NaFeO6I [P312]; HSE06; electron effective mass m*: 1.89 m0
CaZnP [C2/m]; r2SCAN; electron effective mass m*: 0.45 m0
MgCuAgTiS4 [I-4]; HSE06; electron effective mass m*: 0.96 m0
ZnTiO3 [Cmc21]; r2SCAN (remark: doubtful); electron effective mass m*: 2.23 m0
scheelite scandium orthovanadate; PBEsol (remark: doubtful); electron effective mass m*: 3.37 m0
GaAlInN3 [Pmn21]; r2SCAN; electron effective mass m*: 0.19 m0
CuAsSe2 [Pna21]; PBEsol; electron effective mass m*: 0.84 m0
TaInOBr4 [C2]; LDA; electron effective mass m*: 0.68 m0
Ga2Al3Sb2P3 [Cm]; PBEsol; electron effective mass m*: 0.37 m0
BiInS [C2/m], 2D sheet, 3-layer-thick film; r²SCAN+D3(BJ); electron effective mass m*: 0.17 m0
Hf2ZrSnS8 [Pm]; rev-vdW-DF2; electron effective mass m*: 0.42 m0
CoCs2Se2F [P-3m1]; r2SCAN (remark: doubtful: a label or description may not fit the structure that was computed); electron effective mass m*: 0.78 m0